Computed values

PBEsol ΔSCF on r²SCAN geometries run on MgO (magnesium oxide), copper-on-magnesium substitution (Cu_Mg), charge -1, atom: Mg with 6 O at 2.00 to 2.11 Å, 4.2 Å from the defect (remark: such values missed their lab check, which had only other elements; the frozen core may make Mg's shifts 10 to 20% too large) finished: core-level Mg 2p binding-energy shift (relative to the perfect crystal) = -0.55 eV